Calculated properties

Task: estimate the r²SCAN result for Ga$_{3}$BP$_{3}$Sb (Amm2, no. 38).
Answer: softest optical mode frequency at q = 0 (negative if unstable) 81.18 cm-1, average κ$_{L}$ at 300 K 43.74 W/(m K) and Tr(κ$_{L}$)/3 at 300 K with zero isotopic mass variance 45.69 W/(m K)